pristine cobalt (0001) substrate, surface Co atom (bonded to 9 Co, and to C of the adsorbate; 0.1 Å above the adsorbate-free surface's top heavy atom; one of 3 alike) beside reacted ZnMe2 (split into CH3Zn (on Co) and CH3 (on Co)), coverage 1.19 per nm² by RPBE ΔSCF on r²SCAN+rVV10 geometries (remark: its lab check passed, but had no case like this; other products may be lower; about the mean of a spin-split line) -> core-level Co 2p3/2 binding-energy shift (relative to the substrate's own line) -0.12 eV